When an In atom (bonded to 6 O at 2.04 to 2.41 Å) in In₂O₃ (amorphous) (sample 5, generated by quenching, no defect introduced) is calculated with r²SCAN with semicore states (remark: such values missed their lab check, which had only other elements; a learned potential made the glass), the quadrupole coupling C_Q of ¹¹⁵In is -278 MHz.
When the aqueous cleavage of the Si-Ge bond of Si(GeH3)3-GeH3 (a cluster model of SiGe) by F⁻ with NH4⁺ (3 further explicit waters, etchant at 1 mol/L, its parts already together, associative path) is calculated with B3LYP-D4/C-PCM (remark: this method missed its lab check; ωB97M-V's barriers for Ge and SiGe are far above those from measured etch rates), the Gibbs energy rise at 25 °C (between the two points that set ωB97M-V's barrier) is 135.5 kJ/mol.
When the transition state of the gas-phase protolysis InCp + PH3 → In(PH2) + CpH (on the singlet surface) is calculated with ωB97X-D3(BJ), the H-C distance (forming bond) is 1.42 Å and the H-C Mayer bond order (forming bond) is 0.42.
When the ligand transfer F* + SnCl4 → Cl* + SnFCl3, which hands Cl to a top Zr atom (originally bonded to 5 F and 3 O) on fluorinated monoclinic ZrO2(-111), with 18.0 F per nm² (1.33 nm² cell) is calculated with RPBE//r²SCAN+rVV10 (remark: r2SCAN+rVV10 missed its lab check on barriers; a higher saddle may lie on the way; the saddle may be that of another motion; the starting site has a lower form; the surface is metastable, as it has a lower form), the activation barrier (from the adsorbed state) is 1.51 eV, the transition-state energy (relative to the separated reactants) is 1.91 eV and the reverse barrier (from the adsorbed products) is -0.02 eV.
We ran B3LYP-D4/C-PCM on the intermediate in the aqueous cleavage of the Si-N bond of Si(NHSiH3)2F-NHSiH3 (a cluster model of silicon nitride) by acetic acid (3 further explicit waters, etchant at 1 mol/L, associative path; at this point: adduct) and found that its Si-N distance (bond to the leaving group) is 1.857 Å, its Si-O distance (new bond) is 1.872 Å and its angle between the new bond and the bond to the leaving group is 90 degrees.
When an O vacancy with added 2 H near the interface of amorphous Al2O3 on amorphous InGa3Zn2O8 (0.7 Å into the amorphous Al2O3 from interface 1) is calculated with HSE06 (remark: one site in one model; includes a wider rearrangement of the stack; an unsure charge correction; a lower structure may be missing; the passivant doesn't stay bonded at the defect; a nearby site is lower; a lower state of another sort isn't counted; not checked against measurements), the passivation reaction energy (negative if exothermic) exchanging atoms with H2 molecules (Fermi level at mid-gap of amorphous InGa3Zn2O8) is -3.27 eV.
When the reaction Hf(N(CH3)2)2Cp(NH)* → Hf(N(CH3)2)2CpN* + H* on Hf/N-terminated HfN(100) is calculated with RPBE//rev-vdW-DF2, the activation barrier from the adsorbed reactant is 2.03 eV.
We ran r²SCAN on an O atom (neighbours Ga at 1.89 Å (which has 4 O), Ga at 1.94 Å (5 O), Ga at 1.95 Å (4 O); 3.29 Å from the defect) at an O vacancy (charge +2; the missing O was bonded to 1 In and 2 Ga; nearest metals Ga at 2.1 Å, Ga at 2.3 Å, In at 3.2 Å, In at 3.4 Å and Ga at 3.5 Å) in amorphous mixed oxide of indium, gallium and zinc in the atomic proportions 1:2:1 (remark: such values missed their lab check; a learned potential made the glass; the structure isn't a minimum in HSE06; includes a lasting rearrangement of the glass) and found that its quadrupole coupling C_Q of ¹⁷O is 5.85 MHz and its field-gradient asymmetry η is 0.51.
When a C atom (bonded to 3 H and C; C-C 1.48 Å) of intact adsorbed acetylacetone (enol) on aminated monoclinic HfO2(001), with 3.8 bridging NH2 and 3.8 bridging OH per nm² (coverage 0.95 per nm²) is calculated with r²SCAN+rVV10 (remark: the surface is metastable, as it has a lower form; at best metastable, as a reacted form is lower), the bond length C-H is 1.09 Å and the height above the adsorbate-free surface's top heavy atom is 3.5 Å.
We ran HSE06 on r²SCAN geometries on an O atom (bonded to 1 In, 1 Ga and 1 Zn; 3.92 Å from the defect) at an O vacancy (charge 0; the missing O was bonded to 2 In and 2 Zn; nearest metals In at 1.7 Å, Zn at 1.7 Å, In at 2.4 Å, Zn at 2.7 Å and Zn at 3.1 Å) in amorphous In-Ga-Zn oxide (In:Ga:Zn = 5:1:6) (remark: such values missed their lab check; a learned potential made the glass) and found that its quadrupole coupling C_Q of ¹⁷O is 5.24 MHz.
When a freestanding HfO₂ membrane with (100) faces and 6 cation layers, derived from the polar oIII polymorph (Pca2_1) (polar axis along c, 1×2 cell, no passivation, 1 Hf replaced by Nb and 1 O replaced by N per 51 Å² cell, dopants in the first cation layer) is calculated with one-shot HSE06 on r²SCAN+rVV10 orbitals and geometries (remark: not checked against measurements; the doped film is only metastable), the solution energy (taking up monoclinic NbON and giving off monoclinic HfO2) is -0.339 eV per Nb.
We ran ωB97X-D3(BJ) on the metathesis reaction InHCl₂ + BH₃ → InH₂Cl + BH₂Cl in the gas phase and found that its In-Cl distance (reacting bond in the first reactant) is 2.30 Å, its In-Cl Mayer bond order (reacting bond in the first reactant) is 1.02, its Hirshfeld charge on the In in the first reactant is 0.62 e, its B-H distance (reacting bond in the second reactant) is 1.20 Å, its B-H Mayer bond order (reacting bond in the second reactant) is 0.98 and its Hirshfeld charge on the B in the second reactant is 0.18 e.
We ran r²SCAN+rVV10//rev-vdW-DF2 on the N₂H₄* → 2 NH₂* reaction on the (211) facet of Rh carrying 1.7 EtCp ligands per nm² (in-plane cell area 1.78 nm²) (remark: the same calculation in rev-vdW-DF2 missed its lab check on clean surfaces' barriers; any barrier to entering the layer is left out; the slab's lower magnetic state isn't used) and found that its energy of the transition state relative to the gas-phase reactant is -1.25 eV.
When gaseous FeBr(CO) (name: bromo(carbonyl)iron) is calculated with binary-encounter-Bethe (BEB) theory on Hartree-Fock orbitals with an ωB97M-V threshold (remark: not checked against measurements), the total electron-impact ionization cross section at 10 eV is 0.106 Å², the total electron-impact ionization cross section at 12 eV is 0.598 Å² and the total electron-impact ionization cross section at 15 eV is 1.87 Å².
We ran HSE06 on the N_Si–H complex near the Si(001)/HfO₂ interface (in the silicon, 1.8 Å away from interface 1 with HfO₂, top (001) face) (remark: one site in one model; the passivant doesn't stay bonded at the defect; this method missed its lab check) and found that its isotropic Si-29 hyperfine coupling of the atom with the most spin (charge state +1) is -232.7 MHz.
When a Si vacancy near the SiO₂/4H-SiC interface on the polar faces (model 4) (1.3 Å into the 4H-SiC from interface 2, the C face, (000-1), of 4H-SiC against SiO2, at a site bonded to 4 C, Fermi level at the VBM of 4H-SiC, against Si) is calculated with r²SCAN (remark: one site in one model; not checked against measurements), the formation energy (charge -3) is 12.55 eV.